First-principles data

According to BLYP, AlCr$_{2}$VO$_{6}$ (R3) (remark: not the ground state; doubtful: it includes the strain energy of another functional's geometry) has a formation enthalpy of -2.56 eV per atom.
At the PET-OMAD-S (machine-learned potential) level, In$_{3}$HfN$_{4}$ (Pm-3m) shows a formation enthalpy of -0.28 eV per atom.
At the DFT-PBEsol level, Al$_{3}$ScZn$_{2}$O$_{8}$ (R-3m) shows a formation enthalpy of -2.77 eV per atom.
According to PET-OMat-S (machine-learned potential), GeSi$_{7}$ (Amm2) has a formation enthalpy of 0.01 eV per atom.
According to optB88-vdW, CaNa$_{4}$CS (P-6m2) (remark: doubtful: it includes the strain energy of another functional's geometry) has a formation enthalpy of -0.12 eV per atom.
At the DFT (LDA) level, ZnMgTe$_{2}$ (Cm) (Cm-ordered, unlike-pair fraction 54%) shows a formation enthalpy of -0.60 eV per atom.
According to DFT-PBEsol, SnCd$_{2}$SiN$_{4}$ (Pc) (remark: doubtful: it includes the strain energy of another functional's geometry) has a formation enthalpy of -0.20 eV per atom.
According to PET-OMat-S (machine-learned potential), ZnCd$_{2}$MgSe$_{4}$ (Imm2) has a formation enthalpy of -0.79 eV per atom.